DFT results

formula, space group, case, method, remark, result
CuAl2, I4/mcm, "Bi on Cu's site, rich limits set by the pure elements or spontaneous vacancies, ignoring other compounds", RPBE on r2SCAN geometries, not checked against measurements, "solution energy of Bi under Cu-rich conditions, relative to bulk Bi 3.05 eV; solution energy of Bi under Al-rich conditions, relative to bulk Bi 2.60 eV"
CW, No. 187, "point defect La_W, rich limits set by the pure elements or spontaneous vacancies, ignoring other compounds", DFT-r2SCAN, not checked against measurements; may not be converged with the cell's size, "solution energy of La under W-rich conditions, relative to bulk La 7.19 eV; solution energy of La under C-rich conditions, relative to bulk La 6.73 eV"
an extra Re atom in amorphous Ni50Zr50, -, "relaxed from the largest voids, mean over sites", RPBE on r2SCAN geometries, not checked against measurements; a learned potential made the glass, incorporation energy with respect to bulk Re 0.47 eV
Si2V, No. 180, "boron trapped by the vanadium vacancy, B next to 4 Si and 3 V, including the vacancy's formation, B taken from α-rhombohedral B, removed V referred to the pure element", RPBE on rescaled r2SCAN geometries, not checked against measurements, energy of solution ΔE_sol (ZPE not included) 3.91 eV
amorphous SiBCN with 8% H and one added Y atom, -, "charge +3, Fermi level at mid-gap, mean over cells' lowest sites", r2SCAN+rVV10 on r2SCAN geometries, not checked against measurements; the glass is a bond-switching model; the guest binds to a flaw of the glass in some cells; the glass settled further in some cells, incorporation energy with respect to bulk Y -1.35 eV; solution energy relative to a free Y atom -5.68 eV
CaMgSi2O6 glass, -, "one N2 molecule, at one cell's lowest site, centred 2.09 Å from the nearest atom of the undisturbed glass, closest contact N to O 2.60 Å", PBE0-D3(BJ) on r2SCAN+rVV10 geometries, not checked against measurements; a learned potential made the glass; bonds of the glass change, "insertion energy (from the gas phase, negative when bound) 0.63 eV"
TaN, P-62m, "Y on Ta's site, the lowest of the inequivalent sites, rich limits set by the pure elements or spontaneous vacancies, ignoring other compounds", PBEsol on r2SCAN geometries, not checked against measurements; may not be converged with the cell's size, "solution energy of Y under Ta-rich conditions, relative to bulk Y -0.49 eV; solution energy of Y under N-rich conditions, relative to bulk Y -3.18 eV"
Al3Nb, No. 139, "point defect Sn_Al, the lowest of the inequivalent sites, rich limits set by the pure elements or spontaneous vacancies, ignoring other compounds", optB86b-vdW on r2SCAN geometries, not checked against measurements, "solution energy of Sn under Nb-rich conditions, relative to bulk Sn 0.29 eV; solution energy of Sn under Al-rich conditions, relative to bulk Sn 0.85 eV"
Ta, No. 136, point defect Fe_i, DFT-r2SCAN, not checked against measurements, E_sol(Fe) vs. bulk Fe 1.86 eV
amorphous Zr2Al2O7, -, "one N2 molecule, at one cell's lowest site, centred 2.51 Å from the nearest atom of the undisturbed glass, closest contact N to Al 2.16 Å", PBE0-D3(BJ) on r2SCAN+rVV10 geometries, "not checked against measurements; a learned potential made the glass; for the intact gas, which may also react with the glass", "insertion energy (from the gas phase, negative when bound) 0.97 eV"
Mo3Al, Pm-3n, W on Mo's site, PBEsol on r2SCAN geometries, not checked against measurements, heat of solution of tungsten (references: bulk W and bulk Mo) 0.22 eV
AlSc, No. 221, point defect K_Al, optB86b-vdW on r2SCAN geometries, not checked against measurements, heat of solution of potassium (references: bulk K and bulk Al) 4.18 eV